- Ca3Ga4Al2 in C2/m: r²SCAN-L density of states within about 0.4 eV of the Fermi level 0.379 states/eV per atom
- HfZr5C3O2 in Cm: r2SCAN meta-GGA density of states within about 0.4 eV of the Fermi level 0.282 states/eV per atom, shear modulus (Hill average) 118.7 GPa, Young's modulus (Hill average) 295.7 GPa, energy of mixing from Zr6C3O2 and Hf6C3O2 in the C2/m structure -2.674 meV/atom, Poisson's ratio (Hill average) 0.246, longitudinal speed of sound in a polycrystal 6.740 km/s
- orthorhombic Ca2CuO3 (dicalcium cuprate) in Immm, Te substituting for Cu, substitution level 1/5: DFT (PBEsol) density of states within about 0.4 eV of the Fermi level 0.149 states/eV per atom
- hexagonal ScCo2C in P6222: HSE06 hybrid DFT density of states within about 0.4 eV of the Fermi level 0.465 states/eV per atom